DFT results

formula	space group	case	theory	remark	result
HfZrO4	Pc	Sr on Hf's site next to a vacancy of O, polar orthorhombic phase, Hf and Zr in alternate (001) planes, charge +1, spin 1/2, on the O site with 2 Hf and 1 Zr at a mean 2.11 Å, about C1 symmetry, nucleus: O with 2 Zr at 2.07 to 2.09 Å, 1 O at 2.20 Å, 1 Sr at 2.65 Å and 1 Hf at 2.83 Å, with the most spin	r²SCAN on HSE06 geometries	this charge is never the stable one; in a test radical the isotropic part was over 25% off the all-electron value	¹⁷O isotropic hyperfine coupling constant -73.8 MHz; anisotropic part b of the ¹⁷O hyperfine interaction (A∥ = a_iso + 2b) -73.0 MHz
baddeleyite (ZrO2)	-	pair made of nitrogen on the oxygen site and niobium on the zirconium site, charge -1, spin 1/2, on the O site with 4 Zr at a mean 2.21 Å, about C1 symmetry, nucleus: O with 2 Zr at 2.03 to 2.07 Å and 1 Nb at 2.12 Å, 2.12 Å from the atom with the most spin	PBEsol on HSE06 geometries	-	¹⁷O isotropic hyperfine coupling constant 2.33 MHz; anisotropic part b of the ¹⁷O hyperfine interaction (A∥ = a_iso + 2b) -1.61 MHz; CQ(¹⁷O) 0.90 MHz; integrated spin magnetization in the atom's Voronoi volume 0.018 electrons
o-HfO2	Pca2_1	pair made of silicon on the hafnium site and zirconium on the hafnium site, charge -1, spin 1/2, about C1 symmetry, nucleus: O with 3 Hf at 2.08 to 2.14 Å, 2.61 Å from the atom with the most spin	PBEsol on HSE06 geometries	the electron may be partly the host's own	¹⁷O isotropic hyperfine coupling constant -45.0 MHz; anisotropic part b of the ¹⁷O hyperfine interaction (A∥ = a_iso + 2b) -4.78 MHz; CQ(¹⁷O) -1.02 MHz; integrated spin magnetization in the atom's Voronoi volume 0.051 electrons
corundum (Al2O3)	-	iridium on the aluminum site, charge -1, spin 1/2, about C1 symmetry, nucleus: O with 4 Al at 1.80 to 2.02 Å, 4.3 Å from the atom with the most spin	DD-PBE0 on HSE06 geometries	-	¹⁷O isotropic hyperfine coupling constant -5.24 MHz; anisotropic part b of the ¹⁷O hyperfine interaction (A∥ = a_iso + 2b) -0.67 MHz; integrated spin magnetization in the atom's Voronoi volume 0.004 electrons
β-Ga2O3	C2/m	pair made of indium on the gallium site and magnesium on the gallium site, charge 0, spin 1/2, on the Ga site with 6 O at a mean 2.00 Å and the Ga site with 6 O at a mean 2.00 Å, about C1 symmetry, nucleus: O with 2 Ga at 1.91 to 2.09 Å and 1 Mg at 2.13 Å, with the most spin	DD-PBE0 on HSE06 geometries	-	¹⁷O isotropic hyperfine coupling constant -53.7 MHz; anisotropic part b of the ¹⁷O hyperfine interaction (A∥ = a_iso + 2b) -131 MHz; CQ(¹⁷O) -14.3 MHz; integrated spin magnetization in the atom's Voronoi volume 0.885 electrons
h-BN	-	pair made of magnesium on the boron site and oxygen on the nitrogen site, at the measured lattice, charge -1, spin 1/2, about Cs symmetry, nucleus: O with 2 B at 1.40 to 1.41 Å and 1 Mg at 2.01 Å, part of the defect, 3.48 Å from the atom with the most spin	DD-PBE0 on HSE06 geometries	-	¹⁷O isotropic hyperfine coupling constant -29.0 MHz; anisotropic part b of the ¹⁷O hyperfine interaction (A∥ = a_iso + 2b) -4.39 MHz; CQ(¹⁷O) -5.95 MHz; integrated spin magnetization in the atom's Voronoi volume 0.036 electrons
rutile SnO2	-	calcium on the tin site, charge +1, spin 3/2, about Cs symmetry, nucleus: O with 3 Sn at 2.04 to 2.12 Å, 2.8 Å from the atom with the most spin, mean of 2 alike	r²SCAN on HSE06 geometries	the ground state is unsure; in a test radical the isotropic part was over 25% off the all-electron value	¹⁷O isotropic hyperfine coupling constant -2.87 MHz; anisotropic part b of the ¹⁷O hyperfine interaction (A∥ = a_iso + 2b) 2.23 MHz
alpha-quartz SiO2	P3221	C on O's site next to interstitial K, charge +1, spin 1, about C1 symmetry, nucleus: O with 2 Si at 1.61 to 1.62 Å, 2.77 Å from the atom with the most spin	r²SCAN on HSE06 geometries	in a test radical the isotropic part was over 25% off the all-electron value	¹⁷O isotropic hyperfine coupling constant -2.48 MHz; anisotropic part b of the ¹⁷O hyperfine interaction (A∥ = a_iso + 2b) -2.85 MHz